Calculated properties

Calculations on WCrCoIr (Pmmm) with r2SCAN yield a g(EF) of 0.76 per eV per atom. Calculations on LaCe2Cu2Al7 (R-3m) with r2SCAN yield a g(EF) of 0.62 per eV per atom. With r2SCAN+U, we obtain for Ba2MgFeO6 (Fm-3m, No. 225) a g(EF) of 0.45 per eV per atom. Calculations on Sc2Co4Ga3 (Cmce, No. 64) with r2SCAN yield a g(EF) of 0.48 per eV per atom. Calculations on La3Pt2B2N3 (I4/mmm, No. 139) with r2SCAN yield a g(EF) of 0.22 per eV per atom. Calculations on Hg2PaBr5 (I4/mmm, No. 139) with r2SCAN+rVV10 yield a g(EF) of 0.62 per eV per atom. Calculations on La2ZnAl (Pmm2, No. 25) with r2SCAN yield a g(EF) of 0.76 per eV per atom. With r2SCAN, we obtain for SrRhPt2Ga4 (R-3m, No. 166) a g(EF) of 0.48 per eV per atom. With r2SCAN, we obtain for MgFe4B4 (P42/n, No. 86) a g(EF) of 0.19 per eV per atom. Calculations on Rh14CuZn (P4/mmm, No. 123) with r2SCAN yield a g(EF) of 1.38 per eV per atom. Calculations on VMnFe6 (Pm-3) with r2SCAN yield a g(EF) of 0.57 per eV per atom. Calculations on Nd2Co3Al9 (Cmcm, No. 63) with r2SCAN yield a g(EF) of 0.45 per eV per atom. Calculations on Na4AgCu3F12 (Im-3, No. 204) with r2SCAN+U yield a g(EF) of 0.72 per eV per atom. With r2SCAN, we obtain for SrNiP (P63/mmc, No. 194) a g(EF) of 0.68 per eV per atom. With r2SCAN, we obtain for PdPtAuZn (P4mm, No. 99) a g(EF) of 0.30 per eV per atom. With r2SCAN, we obtain for VB3 (Amm2) a g(EF) of 0.30 per eV per atom. Calculations on Hf6IrAl2 (P-62m, No. 189) with r2SCAN yield a g(EF) of 0.88 per eV per atom. With r2SCAN, we obtain for TiAgZn6 (Amm2) a g(EF) of 0.36 per eV per atom. Calculations on V3Cr7 (C2/m) with r2SCAN yield a g(EF) of 0.66 per eV per atom. Calculations on ScVMn4 (R3m, No. 160) with r2SCAN yield a g(EF) of 0.69 per eV per atom. With r2SCAN, we obtain for Ti3NbRh4 (Pmma) a g(EF) of 0.89 per eV per atom. Calculations on Sc6Ni2N (P21/c) with r2SCAN yield a g(EF) of 1.06 per eV per atom. With r2SCAN, we obtain for Fe2Ir (C2/m, No. 12) a g(EF) of 0.50 per eV per atom. Calculations on TaV2PtN (P4/mmm, No. 123) with r2SCAN yield a g(EF) of 0.35 per eV per atom. Calculations on La2RhGa4Sn2 (I4/mmm) with r2SCAN yield a g(EF) of 0.42 per eV per atom. Calculations on Ag3GeF8 (C222) with r2SCAN yield a g(EF) of 0.44 per eV per atom. With r2SCAN, we obtain for TaNi9Sb2 (P4/mmm, No. 123) a g(EF) of 0.46 per eV per atom. With r2SCAN, we obtain for Zr3Co7Ni2 (R-3m, No. 166) a g(EF) of 0.55 per eV per atom. With r2SCAN, we obtain for Ti2PS (R3m) a g(EF) of 0.73 per eV per atom. Calculations on HfZrBiAs (P-3m1, No. 164) with r2SCAN yield a g(EF) of 0.26 per eV per atom. With r2SCAN, we obtain for Zr6RhBi (Pm-3, No. 200) a g(EF) of 1.09 per eV per atom. With r2SCAN, we obtain for Mg5Pd6Sn (Cmmm, No. 65) a g(EF) of 0.36 per eV per atom.